DFT results

Task: estimate the r2SCAN+rVV10 result for hexafluoroacetylacetone (enol) adsorbed on bare Cu(111) (coverage 1.14 per nm², intact).
Answer: E_def(surface) 0.21 eV, ΔE_def of the adsorbate 2.15 eV, interaction term of the adsorption energy, with adsorbate and surface in their deformed geometries -3.14 eV and dispersion component of the adsorption energy from the nonlocal correlation functional -0.77 eV

Q: What does r2SCAN+rVV10 give for Mn adatom on free-standing 1L 1H-MoTe2 with one V_Mo point defect (at the site of strongest binding)?
A: The absolute out-of-plane displacement from the sheet mid-plane is 0.00 Å, the atoms-in-molecules (AIM) charge on Mn is 0.71 e, the Hirshfeld spin population of Mn, N↑ − N↓ is 2.95 μB, the net magnetic moment (spin) is 1 μB and the minimum Mn–Te distance is 2.64 Å.

Task: estimate the r2SCAN+rVV10 result for the clean Pt(111) surface after uptake of 7.5 Cl atoms/nm² (0.80 nm² supercell) (remark: from a provisional projection; r2SCAN+rVV10's magnetism here may be an artefact).
Answer: average ICOHP of the Cl-Pt bonds for added Cl coordinated to 2 Pt -2.09 eV and avg. Cl-Pt bond order from ICOBI, added Cl on 2 Pt 0.31

Task: estimate the transition-state theory on ωB97M-V//r2SCAN+rVV10 result for the reaction O-[C4H13NSi]* + MoO2Cl2 → O-MoOCl2(O[C4H13NSi])* at a full inhibitor layer of bis(dimethylamino)dimethylsilane (bound by SiMe2(NMe2)2 + 2 H* → SiC4H13N* + C2H7N; 2.0 per nm²), less one molecule per cell, on a-WO3 surface (4.1 OH nm⁻²) representing the native oxide of tungsten (1.46 nm² surface unit cell, gas-phase pressure of 10 Pa) (remark: not checked against measurements; one patch of a glass that a learned potential made; the product can fall back, so it assumes a further step that takes 1 s; with estimated vibrations).
Answer: log10 of the net rate per site in s⁻¹ at 250 °C, ignoring competing reactions -13.1, log10 of the net rate per site in s⁻¹ at 400 °C, ignoring competing reactions -13.3 and log10 of the net rate per site in s⁻¹ at 550 °C, ignoring competing reactions -13.4

Q: What does r2SCAN give for cleavage along the (110) plane of MgF2 [P4_2/mnm, #136] (rutile-type, interlayer spacing 0.69 Å at the cleavage plane, F as the top layer of each surface)?
A: The rigid decohesion energy at an opening of 1.05 Å is 1.238 J/m2, the rigid decohesion energy at an opening of 1.4 Å is 1.495 J/m2, the rigid decohesion energy at an opening of 1.9 Å is 1.714 J/m2, the rigid decohesion energy at an opening of 2.6 Å is 1.862 J/m2, the rigid decohesion energy at an opening of 3.6 Å is 1.944 J/m2 and the energy per unit area to pull the two halves far apart without relaxation is 1.992 J/m2.

Q: What does ωB97X-D3(BJ) give for the gas-phase reaction Hf(CH3O)(MeCp)2(CH3) + Si(NH2)4 → Hf(MeCp)2(CH3)(NH2) + Si(NH2)3(OCH3) (second reactant: a molecular model of an amino group; surface modeled: silicon nitride)?
A: The entropy change at 298 K and 1 bar from the separated reactants to the singlet activated complex of step 2 of 2 is -208.3 J/(mol K) and the zero-point correction to the barrier measured from the separated reactants for step 2 of 2 on the singlet pathway is 7.6 kJ mol⁻¹.

Q: What does RPBE-D3//r2SCAN+rVV10 give for AlMe3 adsorbed on bare Si(111), with adatoms and rest atoms (2×2) (molecularly adsorbed at 0.65 per nm²) (remark: the same calculation in r2SCAN+rVV10 missed its lab check; counts from the monomer, though the vapour can be largely dimers; at best metastable, as a reacted form is lower in r2SCAN+rVV10)?
A: The adsorption energy (negative if bound) is -0.95 eV.

Q: What does r2SCAN ΔSCF on r2SCAN+rVV10 geometries give for a Sn atom (bonded to 4 F) of gaseous tin tetrafluoride (SnF4) (gas phase, single molecule)?
A: The core-level Sn 3d5/2 binding-energy shift (relative to Sn bonded to 4 C in gaseous SnMe4) is 4.84 eV, the initial-state part of the Sn 3d5/2 shift (relative to Sn bonded to 4 C in gaseous SnMe4) is 3.40 eV and the final-state (screening) part of the Sn 3d5/2 shift (relative to Sn bonded to 4 C in gaseous SnMe4) is 1.44 eV.

Task: estimate the DD-r2SCAN result for a K interstitial in low quartz (SiO2) (net spin moment: 0 μB for charge +1, 1 μB for charge 0) (remark: one charge is never the lowest (negative U); one vibration describes it poorly; from an extrapolated curve; such values missed their lab check).
Answer: Huang–Rhys S of the final charge state 0 after a vertical transition at the geometry of charge state +1 160

Task: estimate the rev-vdW-DF2 result for atomic Ti adsorbed on Si-terminated TiSi(210) (axes b < c < a) (remark: this method missed its lab check).
Answer: formation energy against Ti(s) 1.12 eV

Task: estimate the rev-vdW-DF2 result for Ta(NH2)Br adsorbed on (10-11)-oriented ε-TaN terminated by nitrogen atoms (remark: this method missed its lab check).
Answer: formation energy referenced to solid Ta and gas-phase HBr, NH3 and H2 -3.31 eV

Q: What does ωB97X-D3(BJ) give for the gas-phase reaction between TaI5 and SiF2 yielding the insertion product Ta(SiF2I)I4 (remark: the bond is only partly broken in the product)?
A: The net atomic charge of Ta in the product from Hirshfeld population analysis is 0.24 e and the net atomic charge of Si in the product from Hirshfeld population analysis is 0.30 e.

Task: estimate the ωB97M-V//ωB97X-D3(BJ) result for the gas-phase protolysis Pt(MeCp)(CH3)3 + H2O2 → Pt(MeCp)(CH3)2(OOH) + CH4.
Answer: Eckart tunneling coefficient of the highest-lying transition state at 100 °C 3.9, Eckart tunneling coefficient of the highest-lying transition state at 200 °C 2.2, Eckart tunneling coefficient of the highest-lying transition state at 300 °C 1.6 and Eckart tunneling coefficient of the highest-lying transition state at 400 °C 1.4

Q: What does LAK on r2SCAN geometries give for an H atom (of a hydroxyl; nearest O at 0.976 and 2.00 Å; its O has Zn at 2.08 Å (which has 4 O), In at 2.21 Å (6 O), In at 2.47 Å (6 O)) at an O vacancy holding two H (charge +2; as one H on metal and a hydroxyl; the missing O was bonded to 1 In, 1 Ga and 1 Zn; nearest metals Ga at 1.6 Å, Zn at 2.0 Å, Zn at 3.0 Å, In at 3.0 Å and In at 3.6 Å) in underdense amorphous InGaZnO4 of density 5.24 g/cm³ (remark: such values missed their lab check, which had only other elements; a learned potential made the glass)?
A: The C_Q(²H) is 0.266 MHz and the η (EFG) is 0.05.

Task: estimate the ωB97M-V//ωB97X-D3(BJ) result for the gas-phase electron–SnClBr3 collision process yielding the SnClBr2⁺ fragment ion, a neutral Br atom and 2 free electrons (remark: not checked against measurements).
Answer: 0 K thermochemical threshold energy 11.29 eV

Q: What does r2SCAN+rVV10 give for Pd_S defect in a free-standing 2H-WS2 monolayer (remark: such values missed their lab check)?
A: The (-/0) defect level above the top of the valence band is 2.13 eV, the (-/0) defect level below the bottom of the conduction band is -0.15 eV and the (0/-1) charge transition level relative to the vacuum level is -3.82 eV.

Q: What does harmonic transition-state theory on r2SCAN+rVV10//rev-vdW-DF2 give for bond cleavage in Al(CH3)3* yielding Al(CH3)2* and CH3* on the Al-terminated θ-CuAl2(001) facet with a pre-existing Cu adlayer of 21.9 atoms per nm² (supercell area of 1.46 nm²) (remark: the same calculation in rev-vdW-DF2 missed its lab check on clean surfaces' barriers; the layer has a lower arrangement that the search missed; the barrier may be too high, as the path starts above the reactants' lowest state; the surface itself rearranges; counts from the reactant's rearranged layer; the top may be too high, as its layer is in a higher form than the reactant's; the layer is metastable)?
A: The log10 of the reaction probability per gas-surface collision at 300 °C is 0.0.

Task: estimate the DD-PBE0 on HSE06 geometries result for a substitutional Cl impurity at the C site in 4H-SiC (4H polytype, charge +2, spin 1/2, on the hexagonal site of C, about Cs symmetry, nucleus: Si with 4 C at 1.89 to 1.91 Å and 1 Si at 2.63 Å, 2.63 Å from the atom with the most spin) (remark: rough, as it's sensitive to the k-mesh; the isotropic part lacks core polarization).
Answer: isotropic ²⁹Si hyperfine parameter A_iso -1.15 MHz and ²⁹Si anisotropic hyperfine parameter b (with A∥ = a + 2b) -1.29 MHz

Q: What does PBEsol give for a rutile cell of 12 TiO2 formula units with 1 Ti replaced with Mg and 1 O atom removed (lowest arrangement found, stress-free, space group Pm, the ideal rutile cell's axes a ≤ b, single domain at 0 K and fixed strain) (remark: the same calculation in r2SCAN+rVV10 missed its lab check; seems to include a switch that may be irreversible; the cell is polar, so this may be a frozen ferroelectric's response; undoped rutile TiO2 comes out much too soft)?
A: The effective dielectric constant along the c axis over a ±1 MV/cm field range is 273, the P(1 MV/cm) − P(0) along c in the stiffer sense is 13.33 μC cm⁻², the energy-storage density W at E = 1 MV/cm (E ∥ c, stiffer polarity) is 5.32 J/cm³, the electric polarisation induced by a 1 MV/cm field in the more polarisable sense of the c axis is 34.90 μC cm⁻² and the dielectric energy storage density at 1 MV/cm along the more polarizable of the +c and −c directions is 13.38 J/cm³.

Task: estimate the BEEF-vdW on rescaled rev-vdW-DF2 geometries result for outward hopping of atomic N at the Ir(111) facet (1.7 × 10¹⁴ N atoms/cm², migration from the most favorable site 2.15–4.3 Å deep to the most favorable one no deeper than 2.15 Å).
Answer: overall classical barrier height (ZPE excluded) 2.20 eV

Task: estimate the transition-state theory on PBEsol with r2SCAN+rVV10's prefactor result for one Mo adatom on Mo(110) with substitutional Mg at x = 0.25 in the first atomic layer (remark: not checked against measurements; the added element's arrangement is assumed; the prefactor is assumed, and may be tenfold off).
Answer: Γex per path for adatom exchange with a surface atom at 25 °C 4.8e-19 s⁻¹, Γex per path for adatom exchange with a surface atom at 100 °C 1e-12 s⁻¹, Γex per path for adatom exchange with a surface atom at 250 °C 1.6e-05 s⁻¹ and Γex per path for adatom exchange with a surface atom at 400 °C 0.16 s⁻¹

Task: estimate the PBE0-D3(BJ)//ωB97X-D3(BJ) result for the electron-attachment-induced cleavage of vapor-phase S(O)H into neutral SO and the atomic hydrogen anion (remark: not checked against measurements).
Answer: 0 K thermochemical threshold energy 1.85 eV

Task: estimate the HSE06 on r2SCAN geometries result for an O atom (bonded to 4 Zn; 3.00 Å from the defect) at an O vacancy holding one H (charge +1; as H on metal; the missing O was bonded to 1 In and 3 Zn; nearest metals Zn at 1.6 Å, Zn at 2.3 Å, In at 2.3 Å, Zn at 2.9 Å and Zn at 3.6 Å) in indium zinc oxide (amorphous, 1 In per 2 Zn) (remark: such values missed their lab check; a learned potential made the glass; includes a lasting rearrangement of the glass).
Answer: C_Q (e²qQ/h) of ¹⁷O 2.42 MHz

Q: What does DD-r2SCAN give for B on C's site next to Si on C's site in C [Fd-3m] (in its lowest form at each charge)?
A: The min eig(Pij), elastic dipole tensor, q = +1, EF − E_VBM = 0 (positive for expansion) is 17.4 eV, the middle eigenvalue of the elastic dipole tensor, charge state +1, EF at the valence band maximum (positive for lattice expansion) is 35.4 eV and the elastic dipole tensor, max. principal value (q = +1, EF at VBM, > 0 for expansion) is 35.4 eV.

Q: What does r2SCAN+rVV10 give for Hf0.5Zr0.5O2:Ca (6.25 cat%) in the monoclinic P21/c phase with compensating V_O on 3.12% of sites (epitaxial constraint: polar phase (001), biaxial strain -2%, orientation of lowest energy for this phase, 1 SQS, Hf15Zr15Ca2O62) (remark: not checked against measurements)?
A: The calculated bandgap (counting any defect levels) is 4.22 eV.

Q: What does r2SCAN give for a F interstitial in RuSi [Pm-3m, #221] (fluorine in its most stable position, adjacent to 1 Si, with off-site displacement of host Si) (remark: rough, from a coarse k-mesh)?
A: The defect relaxation volume is 16.6 Å^3.

Q: What does HSE06-D3//r2SCAN+rVV10 give for CF3 adsorbed at the bare (0001) face of α-Al2O3 (molecularly adsorbed at 0.73 per nm²) (remark: not checked against measurements)?
A: The adsorption energy (negative if bound) is -0.34 eV.

Q: What does r2SCAN-D4//ωB97X-D3(BJ) give for the gas-phase dissociative ionization e⁻ + Ru(PhEt)(C4H6) → Ru(C4H6) + PhEt⁺ + 2 e⁻ (PhEt: ethylbenzene, ligand: butadiene) (remark: not checked against measurements)?
A: The 0 K thermochemical threshold energy is 11.61 eV.

Q: What does harmonic transition-state theory on rev-vdW-DF2 give for the reaction Ru(CH2CHCHCH2)(PhEt)* → Ru(PhEt)* + CH2CHCHCH2* on Ru(10-11) (PhEt: ethylbenzene) (remark: this method missed its lab check on barriers; the barrier may be far too high, as the path may not begin at the reactant's lowest pose; the saddle is mainly another motion than the bond's breaking)?
A: The log10(k1/s⁻¹), forward step, T = 200 °C is 7.7, the log10(k1/s⁻¹), forward step, T = 300 °C is 8.8, the log10(k1/s⁻¹), forward step, T = 400 °C is 9.5, the log10 of the reverse rate constant in s⁻¹ at 300 °C, per site at unit coverages is 8.1 and the log10 of the reaction probability per gas-surface collision at 300 °C is 0.0.

Task: estimate the rev-vdW-DF2 on r2SCAN+rVV10 geometries result for one Zn atom on free-standing graphene with a six-atom hole (one ring) whose 6 rim atoms are replaced by O (remark: not checked against measurements).
Answer: out-of-plane migration barrier through the layer from the landing site 0.54 eV

Q: What does r2SCAN molecular dynamics give for one impact of a neutral 15 eV He atom on bare W(100) (incident along the normal, on a line that passes 1.29 Å from W at the top and 1.64 Å from W at the top, slab at 0 K, depths below the host's highest atom, negative above it) (remark: one trajectory, not a mean)?
A: The projectile nearest-neighbour distance after 17.3 fs is 1.34 Å, the projectile nearest-neighbour distance after 23.1 fs is 1.27 Å, the projectile nearest-neighbour distance after 32.9 fs is 1.19 Å, the projectile nearest-neighbour distance after 42 fs is 1.49 Å, the projectile nearest-neighbour distance after 51 fs is 2.59 Å and the projectile nearest-neighbour distance after 59.3 fs is 3.81 Å.

Task: estimate the B2GP-PLYP-D3(BJ)//ωB97X-D3(BJ) result for the gas-phase dissociative electron attachment e⁻ + MoCl4 → MoCl3⁻ + Cl (remark: not checked against measurements).
Answer: 0 K thermochemical threshold energy 1.09 eV